Computed values

crystal; symmetry; system; method; remark; result
NiAs-type magnesium telluride; #194; (11-20)-oriented surface, 12.5 Å thick film; PBEsol; -; E_vac − E_VBM 5.67 eV
Na2H4InO4Cl; P4/nmm; -; HSE06; -; "crystallographic density D_x 2.718 g/cm³; ⟨d_NN⟩ 1.411 angstrom; a-axis length 7.878 angstrom; lattice parameter c 5.203 angstrom; average distance between In and its 4 nearest neighbours 2.050 angstrom"
Zn2AgCa2P3; #194; neutral silver monovacancy (VAg), supercell size: 48 atoms; SOGGA11-X; doubtful; "total spin moment m_s of the cell 0.000 μ_B; highest spin magnetic moment among all atomic sites 0.000 μ_B"
NbVI6; P-31m; neutral V interstitial, 24-atom cell; r²SCAN+D3(BJ); -; max. displacement of host atoms 0.126 angstrom
InPdSr; #189; (10-10)-oriented surface, 19.6 Å thick film; GAM; -; electron work function 2.62 eV
Ba3OS2; P-3m1; neutral Ba vacancy (next to 3 O and 3 S), 24-atom cell, from the pure elements; PBEsol; -; E_f 6.56 eV
Ti2CeO6; #162; (11-20)-oriented surface, 10.1 Å thick film; PBEsol; -; electron affinity (EA) 5.35 eV
BiSr3O6; #148; neutral strontium antisite on the bismuth site (SrBi) (site 2 of 2), supercell size: 40 atoms; r2SCAN; -; "average outward displacement of the defect's nearest neighbors 0.306 angstrom; max. displacement of host atoms 0.366 angstrom"
Ti2Ag; I4/mmm; (101) surface, 5.6 Å film; HISS; doubtful: it includes the strain energy of another functional's geometry; surface energy γ 2.06 J m-2
Ni3GeSi2; #11; (1 0 0)-oriented surface, 11.4 Å thick film; r2SCAN; -; surface energy γ 1.60 J m-2
H3CuZnO3Cl; #11; neutral hydrogen monovacancy (VH) (site 1 of 2), supercell size: 36 atoms; PBEsol+DMFT; -; "largest long-lived d-shell local moment in the paramagnetic state 0.863 μ_B; maximum equal-time d-shell moment 0.941 μ_B"
Ga2TiF8; #12; -; HISS+SOC; doubtful; effective mass of electrons 3.45 m₀
CrNaK2H6; #225; -; PBEsol; -; average volume per atom 13.1 A^3/atom
SnCuBa; #12; -; optPBE-vdW; -; average volume per atom 30.2 A^3/atom
YFBr2; -; sheet; HSE06; -; "calculated width of the largest electronic gap close to E_F 5.030 eV; calculated energy separation between the highest filled and lowest empty states 5.030 eV"
BiPd3Ca2; #166; -; r²SCAN+SOC; -; average DOS within approximately ±0.4 eV of the Fermi level 0.439 states/eV per atom